With r2SCAN, we obtain for a (100) slab of Fr4OCl2 (around 14 Å in thickness, indices relative to the ordered structure's axes, outermost Fr exchanged for Cs) an electron affinity of 1.34 eV.
Calculations on the Bi2SSe2 (010) surface (Pnma, No. 62) (8.1 Å thick film) with PBEsol yield an electron affinity of 4.25 eV.
With HISS, we obtain for the KGaSe2 (001) surface (C2/c, No. 15) (21.4 Å thick film) an electron affinity of 2.43 eV.
With HSE06, we obtain for the (110) surface of NaTl2AlF6 (Fm-3m) (5.9 Å film) an electron affinity of 2.26 eV.
With TASK, we obtain for the Al4PAsSb2 (010) surface (Cm, No. 8) (10.4 Å thick film) an electron affinity of 4.08 eV.
Calculations on the Sc3In2Te6 (110) surface (C2/m, No. 12) (11.9 Å thick film) with PBEsol yield an electron affinity of 4.67 eV.
Calculations on the (101) surface of Ba3Y2O6 (I4/mmm) (4.3 Å film) with vdW-DF3-opt1 yield an electron affinity of 1.82 eV.
With BEEF-vdW, we obtain for a sheet of SrH2S2 (P-3m1) (1 layer) an electron affinity of 1.93 eV.
Calculations on a free-standing 2D crystal of AlAsSiS (P3m1, No. 156) (2 monolayers) with r2SCAN+D4+SOC (remark: doubtful) yield an electron affinity of 4.63 eV.
Calculations on the AlSiP3 (100) surface (Pnma, No. 62) (11.7 Å thick film) with MS0 (remark: doubtful: the cells may differ in a second way, such as a distortion that only some of them made, so their differences needn't come from the stated change) yield an electron affinity of 4.92 eV.
With r2SCAN+rVV10, we obtain for the (110) surface of CsNaMgO2 (C2/c) (10.0 Å film) an electron affinity of 0.56 eV.
With LDA, we obtain for the RbK2I3 (010) surface (Immm, No. 71) (10.7 Å thick film) an electron affinity of 2.19 eV.
Calculations on the SnSi3 (100) surface (Pmmn, No. 59) (H-passivated thin film, t = 12.1 Å) with r2SCAN yield an electron affinity of 3.51 eV.
Calculations on a free-standing 2D crystal of Sn2Se3Te (Pmn2_1, No. 31) (1 monolayer) with r2SCAN+D3(BJ) (remark: doubtful) yield an electron affinity of 5.25 eV.
With PBEsol, we obtain for a (110) slab of ZrTiO4 (zirconium titanate) (t_film ≈ 7 Å, surface ∥ parent {100}_tet, S replacing the outermost O) an electron affinity of 5.84 eV.
Calculations on a free-standing 2D crystal of ZrSeTe (C2/m, No. 12) (1 monolayer) with HSE06+D3(BJ) yield an electron affinity of 4.87 eV.
Calculations on the AcZn2VN4 (100) surface (I-42m, No. 121) (8.0 Å thick film) with HSE06 yield an electron affinity of 4.22 eV.
With GAM, we obtain for a free-standing 2D crystal of AlPSiS (remark: doubtful) an electron affinity of 4.02 eV.
With r2SCAN, we obtain for a free-standing 2D crystal of Ag2TeI6 (P-31m, No. 162) (4 monolayers) an electron affinity of 4.42 eV.
Calculations on the NaAgC2 (110) surface (P4/mmm, No. 123) (10.5 Å thick film) with TASK yield an electron affinity of 2.62 eV.
Calculations on the (0001) surface of HoH3O3 (P63/m) (3.5 Å film) with HSE06 yield an electron affinity of 1.11 eV.
Calculations on the (110) surface of In6PSb5 (C2/m) (7.9 Å film) with r2SCAN yield an electron affinity of 4.02 eV.
Calculations on the Y2ScN3 (010) surface (Immm, No. 71) (7.1 Å thick film) with HSE06 yield an electron affinity of 2.50 eV.
With LDA, we obtain for the MgSc2SnO6 (10-10) surface (P-3m1, No. 164) (8.7 Å thick film) an electron affinity of 4.30 eV.
Calculations on a (0001) slab of MgZrO3 (magnesium zirconate) (R-3, No. 148) (9.4 Å thick film) with HISS yield an electron affinity of 0.80 eV.
Calculations on the Pt2AgTe3 (0001) surface (P-3m1, No. 164) (5.2 Å thick film) with PBEsol yield an electron affinity of 4.31 eV.
Calculations on the (11-20) surface of TlAsTe2 (R3m) (10.4 Å film) with BEEF-vdW yield an electron affinity of 3.88 eV.
Calculations on the BaCaAs2 (11-20) surface (P-6m2, No. 187) (9.4 Å thick film) with HISS+SOC yield an electron affinity of 2.44 eV.
With r2SCAN, we obtain for the InScN2 (010) surface (Pmc2_1, No. 26) (12.2 Å thick film) an electron affinity of 3.87 eV.
Calculations on the CsAgTeS3 (001) surface (P2_1/c, No. 14) (4.1 Å thick film) with HSE06 yield an electron affinity of 3.51 eV.
Calculations on the Cu2HfSe3 (110) surface (C2/m, No. 12) (11.2 Å thick film) with HSE06 yield an electron affinity of 4.23 eV.
With r2SCAN, we obtain for the In2Ga3AsSb4 (100) surface (Imm2, No. 44) (4.4 Å thick film) an electron affinity of 3.91 eV.